Calculated properties

Within r²SCAN, an O atom (bonded to 2 In and 1 Zn; 3.89 Å from the defect) at interstitial H (charge +1; as a hydroxyl; nearest metals In at 2.5 Å, In at 2.6 Å, In at 2.7 Å, Zn at 2.9 Å and Ga at 3.2 Å) in InGaZnO4 (amorphous, low density, 4.75 g/cm³) (remark: such values missed their lab check; a learned potential made the glass) is found to have a ¹⁷O QCC (C_Q) of 4.62 MHz and an electric-field-gradient (EFG) asymmetry η of 0.80.